4H-carborundum, niobium replacing carbon, at the 2a Wyckoff position with 4 Si nearest neighbours, average distance 1.89 Å; HSE06 hybrid DFT (remark: less sure for a partly filled d or f shell; the host's gap may be too narrow); trap level Et − Ev (2+/1+) 1.32 eV; trap depth Ec − Et (2+/1+) 1.82 eV
O vacancy with 2 neighboring O replaced by 2 N, near the a-Al₂O₃/a-InGaZnO₄ interface, distance from interface 1 into the amorphous InGaZnO₄: 6.4 Å; HSE06 hybrid DFT (remark: one site in one model; includes a wider rearrangement of the stack; an unsure charge correction; this method missed its lab check); thermodynamic transition level ε(+4/+3) relative to the valence band maximum of amorphous InGaZnO₄ 1.52 eV
the gas-phase ligand exchange SiH3N(CH3)2 + Al(CH3)3 → SiH2(CH3)(N(CH3)2) + AlH(CH3)2; ωB97X-D3(BJ); length of the newly formed Si–C bond in the first product 1.87 Å; MBO(Si–C) for the new bond in the first product 1.10; Hirshfeld atomic charge of silicon in product 1 0.36 e; r(Al–H) for the bond formed in the second product 1.59 Å; BO_Mayer(Al–H) of the new bond in product 2 0.94; partial atomic charge of aluminum in the second product (Hirshfeld method) 0.55 e
NO on Ru(10-11); detailed balance with unit sticking on r2SCAN+rVV10//rev-vdW-DF2 (remark: the same calculation in rev-vdW-DF2 missed its lab check on binding energies); log10(kd/s⁻¹) for desorption at 200 °C -16.2; log10(kd/s⁻¹) for desorption at 300 °C -10.4; log10(kd/s⁻¹) for desorption at 400 °C -6.3
the gas-phase ion-pair formation e⁻ + Pt(CO)2(NH3) → Pt(CO)2⁻ + NH3⁺ + e⁻; PBE0-D3(BJ)//ωB97X-D3(BJ) (remark: not checked against measurements); thermochemical onset at 0 K 9.47 eV
NiCp adsorbed on Al/Ni-terminated NiAl(110) precovered with 12.2 Al per nm², slab cell with a surface area of 1.64 nm²; rev-vdW-DF2 (remark: this method missed its lab check on clean surfaces); E_f [reference phases: Ni(s), CH₄(g), H₂(g)] 4.07 eV
thermal ALD of CoAl on Al/Co-terminated CoAl(110) from Co(EtCp)2, then Al(N(CH3)2)3, then H2, doses: 10 Pa for 2 s then 100 Pa for 10 s then 100 Pa for 10 s, with 5 s purges; a mean-field microkinetic model on r2SCAN+rVV10//rev-vdW-DF2 (worse than guessing on published processes) (remark: this model missed its lab check; the model has no sink for the precursor's carbon, so any that stays limits growth; the slab's lower magnetic state isn't used; the cycles deposit an excess of the co-reactant's metal, with solid Al4C3 favoured; not yet steady); net Al growth per cycle at 300 °C 1.5 atoms/nm²; net Co growth per cycle at 300 °C 0.00 atoms/nm²; net Al growth per cycle at 400 °C 2.1 atoms/nm²; net Co growth per cycle at 400 °C 0.00 atoms/nm²
the reaction 2 MoOCl3(g) + 2/3 B2H6(g) → Mo(s) + MoO2Cl2(g) + 4/3 BCl3(g) + 2 H2(g); RPBE//rev-vdW-DF2 (remark: this method missed its lab check, putting depositions too far uphill); electronic reaction energy ΔEr -1.01 eV; ΔG at 200 °C with each gas at 1 bar -1.79 eV; ΔG at 300 °C with each gas at 1 bar -1.90 eV; ΔG at 400 °C with each gas at 1 bar -2.02 eV
CH₃C(C)NH(a) → CH₃CNH(a) + C(a) on the rhodium (111) surface; rev-vdW-DF2; carbon–carbon distance in the transition structure (bond being broken) 1.97 Å; imaginary frequency of the transition state (magnitude, rigid slab) 375 1/cm; net atomic Bader charges summed over the adsorbate in the transition state -0.44 e; zero-point energy contribution to the forward activation barrier -0.07 eV
H2S adsorbed on Si(111), with one Cl on each top Si atom, coverage 0.87 per nm², intact; RPA+rSE@PBEsol//r2SCAN+rVV10 (remark: not checked against measurements); adsorption energy, defined as E(adsorbate/surface) − E(surface) − E(free adsorbate) -0.15 eV
amorphous In-Ga oxide (In:Ga = 3:1), O atom (bonded to 4 In; 3.67 Å from the defect) at an O vacancy (charge 0; the missing O was bonded to 3 In; nearest metals In at 1.7 Å, In at 2.0 Å, In at 2.1 Å, In at 3.7 Å and In at 3.7 Å); r2SCAN meta-GGA (remark: such values missed their lab check; a learned potential made the glass; the structure isn't a minimum in HSE06; it may ionize in a larger cell); NQCC C_Q for ¹⁷O -2.24 MHz; EFG asymmetry parameter η 0.55
rutile TiO₂ with 1 Ti replaced by Mg and 1 oxygen vacancy in a supercell of 8 formula units, pseudomorphic (110) film on SnO₂, lowest-energy arrangement identified, space group P1, parent rutile axes, a ≤ b, single-domain constant-strain response at 0 K; r2SCAN+rVV10 with PBEsol's Born charges and ε∞ (remark: this method missed its lab check; for one orientation of the dopants; the cell is polar, so this may be a frozen ferroelectric's response; undoped rutile TiO2 comes out much too soft); smallest eigenvalue of the static dielectric tensor 28.9; middle eigenvalue of the static dielectric tensor 33.0; max. principal static k-value 46.0
gaseous Mo(NtBu)2, name: bis(tert-butylimido)molybdenum; r2SCAN-D4//ωB97X-D3(BJ) (remark: not checked against measurements; a ground state's spin is unsure); vertical IP 6.22 eV; adiabatic ionisation potential (AIP) 6.13 eV; VEA 0.96 eV; adiabatic electron affinity 1.26 eV
bare Cu(111) surface, C atom (bonded to 3 H and S) of intact adsorbed MeSO3H, at a coverage of 1.14/nm²; r2SCAN ΔSCF on r2SCAN+rVV10 geometries (remark: its lab check passed, but had no case like this); EB(C 1s) (EF = 0, calibrated to one experimental line) 285.68 eV
ZnInGaO4 in R3m, N on O's site, on the 3a site with 3 Ga neighbours at a mean 1.91 Å; r2SCAN meta-GGA; Bader charge of the N atom in charge state +1 -1.24 e; Bader charge of the N atom in charge state 0 -1.26 e; Bader charge of the N atom in charge state -1 -1.68 e
cubic metallic silver in Fm-3m, No. 225, atomic Cl adsorbate on the (111)-oriented surface, surface: vicinal (332) (unreconstructed), step: B (close-packed, triangular microfacet), terrace width: 13.2 Å, coverage: 1 Cl/8.6 Å of step, site: mid-terrace hcp hollow, coordination: 3 Ag_terrace; DFT (PBEsol) (remark: converged only to about 0.04 eV); work-function shift Δφ with respect to the clean surface 0.15 eV